compound & symmetry & case & theory & remark & result \\
\hline
rock salt Al0.67Sc0.33N with Si on 2.08% of the cation sites and C on 2.08% of the anion sites & - & stress-free, one quasi-random Al31Sc16SiCN47 cell & r²SCAN+rVV10 & - & effective coordination number of Al 5.8; mean bond length of Al 2.067 Å; effective coordination number of Sc 5.9; mean bond length of Sc 2.163 Å; effective coordination number of Si 5.3; mean bond length of Si 1.969 Å \\
RuSi & Pm-3m & in compression along [110], other stresses relaxed & RPBE & - & true compressive stress (at 0.8% compressive strain) 1.72 GPa; true compressive stress (at 2% compressive strain) 4.68 GPa; true compressive stress (at 4% compressive strain) 10.8 GPa; true compressive stress (at 6% compressive strain) 18.0 GPa; true compressive stress (at 8% compressive strain) 25.6 GPa \\
the reaction CH3OH* → CH3O* + H* on Mo(110) precovered with 4.5 N(CH3)2 per nm² & - & 1.12 nm² cell & harmonic transition-state theory on rev-vdW-DF2 & this method missed its lab check on clean surfaces' barriers; the layer rearranges into a higher form than its reference, and a lower one may exist; any barrier to entering the layer is left out & log10 of the reaction probability per collision from the gas (300 °C, if the layer doesn't block it) -2.4 \\
bare monoclinic HfO2(-111) & - & ligand transfer O* + TaF5 → O-TaF4* + F*, which hands F to a top Hf atom (originally bonded to 6 O), 1.31 nm² cell & ωB97M-V//r²SCAN+rVV10 & not checked against measurements; the ligand ends on another atom & reaction energy (from the separated reactants to the product, at the best site found) -3.76 eV \\